First-principles data

HfZr4Co5 (P4/mmm), Sc substituting for Zr (site 1 of 2), 1 in 16 by PBEsol → density of states within about 0.4 eV of the Fermi energy 0.986 states/eV per atom
Pd8In2Bi (Cmmm), Sn substituting for In, 1 in 6 by r2SCAN → density of states within about 0.4 eV of the Fermi energy 0.354 states/eV per atom